crystal, case, method, shortest bond from adsorbate O to surface Ru [Å], "shortest H···O hydrogen-bond distance in O-H···O, adsorbate as donor [Å]", largest C-O bond length change upon adsorption [Å], largest O-H bond length change upon adsorption [Å], largest C-H bond length change upon adsorption [Å]
"acetic acid adsorbed on Ru(0001), with a quarter layer of O in hcp hollows (2×2)", "coverage 0.99 × 10¹⁴ cm⁻², molecular state", r2SCAN+rVV10, 2.13, 1.59, -0.052, 0.038, 0.008